| Formula | Space group | Case | Theory | Remark | Result |
|---|---|---|---|---|---|
| trigonal ZnMgSe2 | No. 156 | - | PBE | - | lattice parameter a 4.146 Å; c-axis length 6.789 Å |
| monoclinic Ga4Te2SeS | No. 6 | ultrathin sheet, number of layers: 2 | PBE+D3(BJ) | doubtful | E_vac − E_CBM 4.24 eV |